Q: What does PBEsol+D3(BJ) give for hexagonal MgCdCu3Si [P63mc] (remark: doubtful: it includes the strain energy of another functional's geometry)?
A: The formation energy per atom is -0.18 eV atom⁻¹.